The band of the C-H stretch of CH bonded to two C and Ru (the lower in wavenumber of 2 such; one mode per cell) at the reacting site after the step Ru(EtCp)2 → C14H17Ru* + H* (Ru(EtCp)2 dissociates at a C-H bond of an ethyl's CH3) on clean Ir(111) surface (supercell cross-section 1.0 nm²) was studied in rev-vdW-DF2 (remark: the product may have lower forms), where its average interatomic distance in the bonds that stretch equals 1.092 Å.
interstitial O in amorphous Ga-Zn oxide (Ga:Zn = 1:2) (at a site where it rests at charge 0 as a peroxide ion, with O bonded to Ga at 1.89 Å, Zn at 1.98 Å, and O bonded to Zn at 1.96 Å, Zn at 1.98 Å) was studied in DD-PBE0 (remark: a learned potential made the glass; not checked against measurements, and a related check on crystals missed; a single hole may be bound too weakly; one site in one model; includes a lasting rearrangement of the glass; a lower form of another sort isn't counted), where its E_CBM - E(−2/−1) equals 2.38 eV and its E(−2/−1) - E_VBM equals 1.76 eV.
A Ru_{i} center in 4H-SiC (total spin moment of 1 μB in the +1 charge state and 0 μB in the 0 charge state, with a metastable structure in the 0 charge state) was studied in hybrid DFT (HSE06) (remark: one charge is never the lowest (negative U); a lower electronic state was found; such values missed their lab check), where its emission FWHM at 0 K for hole capture in charge state 0 equals 0.36 eV.
Within hybrid DFT (HSE06), hydrogen at an interstitial site near the junction of orthorhombic-phase Hf0.5Zr0.5O2(100) and amorphous SiO2 (d = 6.4 Å from interface 1 into a-SiO2, bonding: 1 O (q = +1), 1 Si (q = -1)) (remark: one site in one model; its depth differs with its charge; this method missed its lab check; includes rebonding) is found to have a configuration-coordinate difference ΔQ between the +1 and -1 charge states of 8.7 amu^½ Å.
An added C atom (bonded to 1 C at 1.37 Å and 2 Si at 1.77 to 1.79 Å; 6.8 Å into the 4H-SiC from the interface at the Si face (0001) of 4H-SiC) at interstitial C (charge 0; spin moment 2 μB; 6.8 Å into the 4H-SiC from the interface at the Si face (0001) of 4H-SiC) in a stack of SiO2 on the basal planes of 4H-SiC was studied in r2SCAN ΔSCF on HSE06 geometries (remark: atoms' shifts narrowly missed their lab check; one small model of the interface; the mean of any spin-split line), where its C 1s XPS chemical shift from the mean binding energy in the defect-free 4H-SiC interior equals -0.40 eV.
Ga_{Zr}–F_{i} in monoclinic ZrO2 in P21/c (charge -1, spin 1/2, about C1 symmetry, nucleus: Ga with 4 O at 1.90 to 1.97 Å, part of the defect, 3.56 Å from the atom with the most spin) was studied in hybrid DFT (HSE06) (remark: this charge is never the stable one), where its C_Q(⁶⁹Ga) equals 23.6 MHz, its quadrupole asymmetry parameter equals 0.16 and its atomic spin population (Voronoi partitioning) equals 0.000 electrons.
The reaction HI(g) → I(surface) + 1/2 H2(g) on bare Rh(111) following iodine adsorption, 5.4 × 10¹⁴ cm⁻² I added (0.75 nm^2 surface supercell) was studied in r2SCAN+rVV10 (remark: this method missed its lab check; r2SCAN+rVV10's magnetism here may be an artefact), where its average reaction energy from zero to this coverage equals -2.40 eV.
A surface Ga atom (bonded to 3 O, and to N of the adsorbate; 1.2 Å below the adsorbate-free surface's top heavy atom) beside the adsorbed product of the step O-Ti(NMe2)3* + H2O → O-Ti(NMe2)2(OH)* + HNMe2 (earlier: Ti(NMe2)4 binds at O-H and loses NMe2 as HNMe2) on OH-terminated amorphous InGaZnO4 (6.9 OH nm⁻²) (areal coverage of 0.86 per square nanometer) was studied in HSE06 ΔSCF on r2SCAN+rVV10 geometries (remark: its lab check passed, but had no case like this; one small patch, and a learned potential made the glass; the surface is metastable, as it has a lower form; its calibration, in a metal, may not carry over; the product may have lower forms), where its E_B(Ga 2p3/2) (adsorbate-free surface E_vac = 0, calibrated to one experimental line) equals 1122.12 eV.
Within DFT-PBEsol, TaN in P-62m (ε phase, shear on (01-10) toward [0001] with the other five stress components relaxed) is found to have a Cauchy shear stress τ under 1.4% shear deformation of 2.84 GPa, a Cauchy shear stress τ under 3.5% shear deformation of 7.07 GPa, a Cauchy shear stress τ under 7% shear deformation of 13.8 GPa, a Cauchy shear stress τ under 10.5% shear deformation of 19.8 GPa, a Cauchy shear stress τ under 14% shear deformation of 24.8 GPa and a Cauchy shear stress τ under 17.5% shear deformation of 28.6 GPa.
Within HSE06-D3(BJ)//r2SCAN+rVV10, the reaction O-SnBr3* + H2O → O-SnBr2(OH)* + HBr (co-reactant's ligand exchange; following O-H* + SnBr4 → O-SnBr3* + HBr; the grafted Sn is bonded to one O of the surface) on α-cristobalite SiO2(101) surface with 4.9 single silanol groups/nm² (slab area 1.63 nm² per cell) is found to have a position of the reacted slab's lowest empty electronic state relative to E_vac after release of any product gas of -3.45 eV.
Within HSE06 (relaxed in HSE06) + transition-state theory with r2SCAN prefactors, H_i defect in amorphous In-Ga-Zn oxide, cation ratio In:Ga:Zn = 1:4:1 (sample #6, 174 atoms) (remark: a learned potential made the glass; the activation energy is too high, to judge by measurements) is found to have a log10 D (cm²/s) at 100 °C, q = +1 of -19.3, a log10 D (cm²/s) at 200 °C, q = +1 of -15.4, a log10 D (cm²/s) at 300 °C, q = +1 of -12.9 and a log10 D (cm²/s) at 400 °C, q = +1 of -11.1.
Within DFT-PBEsol, diffusion of the Si vacancy along the coincidence interface of tetragonal MoSi2(110) with Ru(0001) (matched at 7:19 surface cells, rotated by 4.2°, Ru strained by 1.6% and 1.3%) (remark: the same calculation in r2SCAN missed its lab check; an idealized interface) is found to have a defect segregation energy, E_seg, from the MoSi2 bulk to the boundary (negative for attraction) of -0.74 eV.
Within r2SCAN+rVV10, the nonpolar orthorhombic Pbcn polymorph of HfO2 at cation fractions of 6.25% Ba and 6.25% W (zero stress, one Hf28Ba2W2O64 special quasirandom structure (SQS)) is found to have an effective number of nearest neighbors of Ba of 6.8, a d_mean(Ba), bond length of 2.540 Å, an effective number of nearest neighbors of Hf of 5.8, a d_mean(Hf), bond length of 2.086 Å, an effective number of nearest neighbors of W of 5.4 and a d_mean(W), bond length of 1.905 Å.
Ge on Ni's site in amorphous Ni50Ta50 (mean over sites) was studied in RPBE on r2SCAN geometries (remark: not checked against measurements; a learned potential made the glass; only 2 sites gave a value; sites were chosen for an easy hop of the host's atom), where its dopant–vacancy pair binding energy, adjacent Ni vacancy, positive if attractive equals 0.12 eV and its hopping barrier to a neighbouring vacant Ni site equals 1.13 eV.
A K_{La} center in hexagonal La2O3 was studied in r2SCAN with HSE06 band edges (remark: r2SCAN misplaces the host's 4f levels; the host's gap may be too narrow; the carriers probably lie mostly on the host's atoms), where its E(−2/0) - E_VBM equals 1.02 eV and its E_CBM - E(−2/0) equals 4.26 eV.
Within hybrid DFT (HSE06), a Rh_{Mg} center in Mg3CdTe4 in P-43m (chemically ordered alloy) is found to have an emission FWHM at room temperature for hole capture in charge state -1 of 0.31 eV.